Computed values

harmonic transition-state theory on optB88-vdW//rev-vdW-DF2 gives the HCOOH* → CHOH* + O* step on ruthenium(0001) carrying 1.3 preadsorbed 1,3-cyclohexadiene (chd) molecules per nm² (1.59 nm² cell, chd: 1,3-cyclohexadiene) (remark: the same calculation in rev-vdW-DF2 missed its lab check on clean surfaces' barriers; an adsorbed state may be short-lived; the search may have missed a lower arrangement of the layer) a log10 of the backward rate constant in s⁻¹ (300 °C, per site at unit coverages) of 2.3.
harmonic transition-state theory on optB88-vdW//rev-vdW-DF2 gives O$_3$* → O$_2$* + O* on Ir(111) with 2.5 Me-amd per nm² (1.61 nm² cell, Me-amd: N,N'-dimethylacetamidinate) (remark: the same calculation in rev-vdW-DF2 missed its lab check on clean surfaces' barriers; an adsorbed state may be short-lived; no saddle was found on the path; may be too fast, as any rise to the separated fragments isn't counted) a log10 of the backward rate constant in s⁻¹ (300 °C, per site at unit coverages) of -5.2.
harmonic transition-state theory on rev-vdW-DF2 gives adsorbed W(C$_6$H$_6$) reacting with adsorbed O to give adsorbed W and adsorbed cyclo[CH(O)CHCHCHCHCH] on W(110) (remark: this method missed its lab check on barriers; the barrier may be far too high, as the path may not begin at the reactant's lowest pose; only an estimate, as no saddle converged) a log10 of the backward rate constant in s⁻¹ (300 °C, per site at unit coverages) of 7.6.
harmonic transition-state theory on r²SCAN+rVV10//rev-vdW-DF2 predicts that the reaction SiH3Cl* → SiH2Cl* + H* on Ru/Si-terminated CsCl-type RuSi(110) precovered with 3.1 PF3 per nm² (0.97 nm² cell) (remark: the same calculation in rev-vdW-DF2 missed its lab check on clean surfaces' barriers) has a log10 of the backward rate constant in s⁻¹ (300 °C, per site at unit coverages) of 9.2 and a log10 of the reaction probability per collision from the gas (300 °C, if the layer doesn't block it) of 0.0.
harmonic transition-state theory on RPBE//rev-vdW-DF2 gives the reaction Ni(PF3)* → Ni* + PF3* on Ni-terminated δ-Ni2Si(100) (axes b < a < c) precovered with 8.6 SiCl per nm² (1.05 nm² cell) (remark: the layer rearranges into a lower form than its reference; the layer has a lower arrangement that the search missed; the layer rearranges into a higher form than its reference, and a lower one may exist) a log10 of the backward rate constant in s⁻¹ (300 °C, per site at unit coverages) of 1.6.
harmonic transition-state theory on RPBE//rev-vdW-DF2 predicts that RhCl(PF3)2* → RhCl(PF3)* + PF3* on Rh(211) (remark: it probably has a faster way to split; no saddle, as the path falls straight to the products) has a log10 of the backward rate constant in s⁻¹ (300 °C, per site at unit coverages) of 2.9 and a log10 of the reaction probability per collision from the gas (300 °C) of 0.0.
harmonic transition-state theory on RPBE//rev-vdW-DF2 gives the reaction CH3OH* → CH3O* + H* on Mo(110) precovered with 2.9 (CH3)3CN per nm² (1.75 nm² cell) a log10 of the backward rate constant in s⁻¹ (300 °C, per site at unit coverages) of -0.2.
harmonic transition-state theory on rev-vdW-DF2 gives the reaction SiH3CH3* → CH3* + SiH3* on Si-terminated PtSi(011) (axes b < a < c) precovered with 15.8 Si per nm² (1.58 nm² cell) (remark: this method missed its lab check on clean surfaces' barriers; the surface itself rearranges; the layer rearranges into a lower form than its reference; the search may have missed a lower arrangement of the layer) a log10 of the backward rate constant in s⁻¹ (300 °C, per site at unit coverages) of -14.5.
harmonic transition-state theory on optB88-vdW//rev-vdW-DF2 predicts that the reaction SiH2I2* → SiHI2* + H* on Co/Si-terminated CoSi(100) precovered with 3.4 CO per nm² (1.17 nm² cell) (remark: the same calculation in rev-vdW-DF2 missed its lab check on clean surfaces' barriers) has a log10 of the backward rate constant in s⁻¹ (300 °C, per site at unit coverages) of 11.2 and a log10 of the reaction probability per collision from the gas (300 °C, if the layer doesn't block it) of 0.0.
harmonic transition-state theory on optB88-vdW//rev-vdW-DF2 predicts that the transfer of one hydrogen atom from AlH(CH$_3$)$_2$* to the surface, leaving Al(CH$_3$)$_2$*, on Al/Sc-terminated Al$_3$Sc(111) with Sc preadsorbed at an areal density of 10.3 nm⁻² (1.16 nm² cell) (remark: the same calculation in rev-vdW-DF2 missed its lab check on clean surfaces' barriers; the program warned about an electronic state) has a log10 of the backward rate constant in s⁻¹ (300 °C, per site at unit coverages) of 8.2.
harmonic transition-state theory on rev-vdW-DF2 gives the reaction SiH3CH3* → SiH2CH3* + H* on Si-terminated Mo3Si(110) precovered with 17.7 F per nm² (1.35 nm² cell) (remark: this method missed its lab check on clean surfaces' barriers; the surface itself rearranges; the layer rearranges into a higher form than its reference, and a lower one may exist; an adsorbed state may be short-lived) a log10 of the backward rate constant in s⁻¹ (300 °C, per site at unit coverages) of 2.7.
harmonic transition-state theory on optB88-vdW//rev-vdW-DF2 predicts that the reaction Ti(N(CH3)2)3(Cp)* → Ti(cyclo[CCHCHCHCH])(N(CH3)2)3* + H* on Si-terminated C54-TiSi2(111) (remark: the same calculation in rev-vdW-DF2 missed its lab check on barriers; the surface itself rearranges) has a log10 of the backward rate constant in s⁻¹ (300 °C, per site at unit coverages) of 3.8.
harmonic transition-state theory on RPBE//rev-vdW-DF2 gives cyclo[CH(SiCl$_3$)CHCHCHCH]* → cyclo[CH(SiCl$_2$)CHCHCHCH]* + Cl* over Si-terminated HfSi(210) in the b < c < a axis setting a log10 of the backward rate constant in s⁻¹ (300 °C, per site at unit coverages) of -10.2 and a log10 of the reaction probability per collision from the gas (300 °C) of -15.1.
harmonic transition-state theory on rev-vdW-DF2 predicts that the reaction NiCl$_2$* + H* → NiCl* + HCl* on Ni/Si-terminated NiSi(111) precovered with 2.6 H per nm² (1.16 nm² cell) (remark: this method missed its lab check on clean surfaces' barriers; the layer rearranges into a higher form than its reference, and a lower one may exist; the barrier may be too low, as DFT didn't follow the whole path) has a log10 of the backward rate constant in s⁻¹ (300 °C, per site at unit coverages) of 10.9.
harmonic transition-state theory on RPBE//rev-vdW-DF2 gives the reaction SiH3Cl* → SiH3* + Cl* on Si-terminated NbSi2(10-12) precovered with 7.8 CH3O per nm² (1.53 nm² cell) (remark: the surface itself rearranges; the layer rearranges into a higher form than its reference, and a lower one may exist; the saddle has no imaginary mode on a rigid slab; the barrier may be too low, as DFT didn't follow the whole path) a log10 of the backward rate constant in s⁻¹ (300 °C, per site at unit coverages) of -0.5.
harmonic transition-state theory on rev-vdW-DF2 predicts that the splitting of adsorbed Ta(CH$_3$)$_3$(NH$_2$)Cl$_2$ into adsorbed Ta(CH$_3$)$_3$(NH)Cl$_2$ and one hydrogen adatom on the nitrogen-terminated (10$\bar{1}$1) plane of epsilon-phase TaN (remark: this method missed its lab check on barriers) has a log10 of the backward rate constant in s⁻¹ (300 °C, per site at unit coverages) of -14.9.
harmonic transition-state theory on RPBE//rev-vdW-DF2 gives the SiH$_2$I$_2$* → SiH$_2$I* + I* step on IrSi(011) with Si termination, axes b < a < c, and 8.9 Cl per nm² preadsorbed (1.57 nm² cell) (remark: DFT didn't follow the whole path) a log10 of the backward rate constant in s⁻¹ (300 °C, per site at unit coverages) of -0.2.